Calculated properties

Mo in Im-3m, atomic silicon adsorbed on the (110) surface, (5 4 -1) vicinal, unreconstructed, [1-11] step direction, terrace width 11.5 Å, 1 Si/8.1 Å of step, Si at step with 2 Mo(foot) + 1 Mo(terrace) + 1 Mo(edge) neighbours by r2SCAN+rVV10 on rescaled PBEsol geometries (remark: not checked against measurements) -> relative energy ΔE with respect to the most favorable terrace site -0.79 eV
NiAl in Pm-3m, adsorbed atomic F on the (110) surface, unreconstructed, with the step along [1-11], on the vicinal (5 4 -1) surface with terraces 10.5 Å wide, one F per 9.9 Å of step, with F in the terrace's middle, bonded to 2 Al of the terrace by r2SCAN+rVV10 on rescaled PBEsol geometries (remark: not checked against measurements) -> relative energy ΔE with respect to the most favorable terrace site 0.00 eV
RuAl in Pm-3m, atomic fluorine adsorbed on the (110) surface, unreconstructed vicinal (5 4 -1) surface, step along [1-11], 10.9 Å terraces, one F per 10.3 Å of step, F at mid-terrace bonded to 2 terrace Al and 1 terrace Ru by r2SCAN+rVV10 on rescaled PBEsol geometries (remark: not checked against measurements; run without spin, though a magnetic state may lie lower) -> relative energy ΔE with respect to the most favorable terrace site 0.02 eV
Ru in P6_3/mmc, atomic bromine adsorbed on the (0001) surface, unreconstructed stepped (01-19) slab, B-type steps (close-packed, triangular microfacet) alternating with A-type, terraces 10.5 Å wide on average, Br adatom on an hcp site at the centre of the terrace, 3-fold coordinated by terrace Ru, 8.1 Å of step per adatom by r2SCAN+rVV10 on rescaled PBEsol geometries (remark: not checked against measurements) -> relative energy ΔE with respect to the most favorable terrace site 0.07 eV
Co in Fm-3m, atomic chlorine adsorbed on the (111) surface, Cl* on the fcc site in the middle of the terrace (CN = 3 to terrace Co), one adsorbate per 7.3 Å step length, non-reconstructed (332) vicinal slab, 11.3 Å terraces, close-packed B-step with a triangular microfacet by RPBE on rescaled PBEsol geometries (remark: not checked against measurements) -> relative energy ΔE with respect to the most favorable terrace site 0.01 eV
Al in Fm-3m, atomic nitrogen adsorbed on the (111) surface, unreconstructed stepped (332) surface, 13.1 Å wide terraces, close-packed B steps with triangular microfacets, N adsorbed in hcp hollows at the terrace center every 8.5 Å parallel to the step, each bound to 3 terrace Al by DFT (PBEsol) (remark: not checked against measurements) -> relative energy ΔE with respect to the most favorable terrace site 0.12 eV